Calculated properties

Within HSE06 on r²SCAN geometries, an In atom (bonded to 5 O; 3.03 Å from the defect) at interstitial H (charge -1; as a hydroxyl; nearest metals Zn at 2.3 Å, In at 2.6 Å, In at 2.6 Å, Zn at 2.9 Å and In at 3.0 Å) in amorphous 4:1:1 indium-gallium-zinc oxide (remark: such values missed their lab check, which had only other elements; a learned potential made the glass; it may ionize in a larger cell; metals trap two of the electrons, and in HSE06 such forms are almost never as stable as charge +1) is found to have an indium-115 quadrupolar coupling C_Q of 430 MHz.